Computed values

formula, symmetry, system, theory, remark, result
adsorbate-free Ru(0001) surface, -, "ordered monolayer of the amine C12H27N (R-NH2 → RNH2*, R = dodecyl), 5.29 molecules/nm², 1 per cell", BEEF-vdW on rev-vdW-DF2 geometries, not checked against measurements, "reaction energy per molecule (from the uncoated surface and the gas, negative if favourable) -1.48 eV; work function of the uncoated surface 5.23 eV"
"SiO2 (amorphous, dried, strained and exposed Si, free OH: 1.4/nm²)", -, "C atom (bonded to 3 H and N; C-N 1.45 Å; one of 3 alike) of intact adsorbed Hf(NEtMe)4, at a coverage of 0.69/nm²", HSE06 ΔSCF on r2SCAN+rVV10 geometries, "not checked against measurements; one small patch, and a learned potential made the glass; the surface is metastable, as it has a lower form; at best metastable, as a reacted form is lower", core-level C 1s binding-energy shift (relative to C bonded to 3 H and N in gaseous Hf(NEtMe)4) 0.34 eV
a 4-layer stack of H-MoTe2 in AbA CaC AcA CbC stacking, -, "sites lettered from the bottom, anions in capitals", r2SCAN+rVV10, not checked against measurements, mean electrostatic potential at layer 2's atoms minus layer 1's (from the bottom) 56.1 mV; electron transfer upward from layer 1 to layer 2 -1.66 ×10¹² cm⁻²; mean electrostatic potential at layer 3's atoms minus layer 2's (from the bottom) 0.0 mV; electron transfer upward from layer 2 to layer 3 0.00 ×10¹² cm⁻²; mean electrostatic potential at layer 4's atoms minus layer 3's (from the bottom) -56.1 mV; electron transfer upward from layer 3 to layer 4 1.66 ×10¹² cm⁻²
isolated neutral As–Tl atom pair, -, "ΔE = E_pair − ΣE_atom, lowest electronic state identified", scalar-relativistic PBE0, "not checked against measurements; lacks spin-orbit coupling, which matters here", interaction energy (1.8 Å apart) 5.105 eV; interaction energy (2 Å apart) 1.306 eV; interaction energy (2.2 Å apart) -0.564 eV; interaction energy (2.4 Å apart) -1.297 eV
m-HfO2, -, "Mn substituting for Hf, spin magnetic moments of 3 and 4 μB in charge states 0 and -1, respectively", HSE06, -, mass-weighted displacement ΔQ between the charge states (0/-1) 2.55 amu^½ Å; largest displacement of an atom between the charge states (0/-1) 0.24 Å
oxygen vacancy with incorporated hydrogen near the interface between amorphous HfO2 and the amorphous InGa3Zn2O8 beneath it, -, "z = 2.0 Å into amorphous HfO2, with z = 0 at interface 1", HSE06, one site in one model; not checked against measurements, binding energy (positive if bound) relative to a free H atom (charge +1 before and after) 3.45 eV
an isolated pair of neutral Ni and Y atoms, -, "lowest electronic state found, relative to the separate atoms", scalar-relativistic PBE0, not checked against measurements, interaction energy (2 Å apart) -1.824 eV
"aqueous conversion of [AgI(H2O)] (linear, singlet) to [AgI(H2O)2] (T-shaped, singlet)", -, balanced with H2O(l), PBE0-D3(BJ)/SMD//B3LYP-D4 with no outer waters, not checked against measurements, standard Gibbs energy change at 25 °C 4.2 kJ/mol
CH2OH adsorbed on the Si-terminated C54 TiSi2(111) surface, -, -, rev-vdW-DF2, -, shortest bond from adsorbate C to surface Si 1.93 Å; shortest bond from adsorbate O to surface Ti 2.24 Å; C-H bond length within the adsorbate 1.10 Å; C-O bond length within the adsorbate 1.46 Å; O-H bond length within the adsorbate 0.98 Å
gaseous AsCl2(OEt), -, name: dichloro(ethoxy)arsine, ωB97M-V//ωB97X-D3(BJ), the ion is at best metastable, change in the cation's energy on relaxing from the neutral's geometry -0.73 eV
orthorhombic strontium niobium oxide SrNbO3, Pnma, "at the r2SCAN equilibrium geometry, lattice constants ordered a < c < b", r2SCAN+SOC, -, "product ρλ of resistivity and mean free path (constant mean free path, along a) 14.8 ×10⁻¹⁶ Ω m²; product ρλ of resistivity and mean free path (constant mean free path, along b) 15.0 ×10⁻¹⁶ Ω m²; product ρλ of resistivity and mean free path (constant mean free path, along c) 15.0 ×10⁻¹⁶ Ω m²; product ρλ of resistivity and mean free path (constant mean free path, from the conductivity's mean over directions) 14.9 ×10⁻¹⁶ Ω m²"
monoclinic indium gallium zinc oxide InGaZnO4, P2/m, "defect pair of Mg substituting for Zn and a vacancy on the O sublattice, ordered cations, at the O site with nearest neighbours 3 In + 1 Zn (d_avg = 2.12 Å), spin moment 0 μB in the +2 charge state and 1 μB in the +1 charge state", HISS, one charge is never the lowest (negative U); the pair isn't bound at some charges, mass-weighted displacement ΔQ between the charge states (+2/+1) 4.09 amu^½ Å; largest displacement of an atom between the charge states (+2/+1) 0.21 Å